HSE06 on r2SCAN geometries gives a Ga atom (bonded to 6 O; 3.69 Å from the defect) at interstitial H (charge -1; as a hydroxyl; nearest metals Ga at 2.4 Å, Ga at 2.5 Å, Ga at 2.5 Å, Ga at 2.8 Å and In at 2.9 Å) in amorphous oxide of In and Ga in the atomic ratio 1:1 (remark: such values missed their lab check; a learned potential made the glass; it may ionize in a larger cell; metals trap two of the electrons, and in HSE06 such forms are almost never as stable as charge +1; includes a lasting rearrangement of the glass) a ⁷¹Ga quadrupole coupling constant (C_Q) of -10.3 MHz.

HSE06 on r2SCAN geometries gives a Ga atom (bonded to 4 O; to 5 O without the defect; 2.31 Å from the defect) at an O vacancy (charge +2; the missing O was bonded to 2 In, 1 Ga and 1 Zn; nearest metals Zn at 2.0 Å, In at 2.2 Å, Ga at 2.3 Å, In at 2.6 Å and Zn at 3.1 Å) in amorphous In-Ga-Zn oxide (In:Ga:Zn = 4:2:3) (remark: such values missed their lab check; a learned potential made the glass) a ⁷¹Ga quadrupole coupling constant (C_Q) of -13.9 MHz.